First-principles data

Compound & Space group & System & Theory & Remark & Surface formation energy [J/m2] \\
\hline
NZr$_{6}$ (11$\bar{2}$1) & P$\bar{3}$m1 & - & r2SCAN & - & 1.87 \\
Al$_{24}$Ga$_{7}$N$_{32}$Sb (20$\bar{1}$) & Cm & - & r2SCAN & may be polar & 2.53 \\
NSi$_{3}$V$_{5}$ (10$\bar{1}$2) & P6$_{3}$/mcm & - & r2SCAN & - & 2.42 \\
CuPd$_{4}$ (107) & I4/mmm & - & r2SCAN & - & 1.67 \\
Cu$_{2}$SSe$_{3}$SiZn (001) & Cm & - & r2SCAN & - & 0.41 \\
orthorhombic DyPdCd₂ (131) & Cmcm, orthorhombic & - & r2SCAN & - & 1.12 \\
La$_{17}$MnO$_{36}$Sn$_{6}$ (1$\bar{1}$0) & P1 & - & r2SCAN & perhaps lowered by a distortion & 0.69 \\
Ag$_{2}$YZn$_{3}$ (20$\bar{2}$1) & P6/mmm & - & r2SCAN & - & 1.23 \\
stannite-type CdCu$_{2}$GeTe$_{4}$ (001) & - & - & r²SCAN+rVV10 & - & 0.45 \\
monoclinic NaS$_{2}$Sb (010) & - & - & r2SCAN & - & 0.22 \\
ZrRuSb & F-43m & (100) surface & r2SCAN & - & 1.43 \\
In$_{18}$Mo$_{2}$O$_{36}$Re (0001) & P$\bar{3}$ & - & r2SCAN & - & 0.71 \\